Simulation summary

Mo$_{4}$SSe$_{3}$Te$_{4}$, 2D sheet / DFT-HSE06 (remark: doubtful: it includes the strain energy of another functional's geometry) / alloy formation energy referenced to the corresponding MoSeTe and MoSTe sheets: -1.938 meV per atom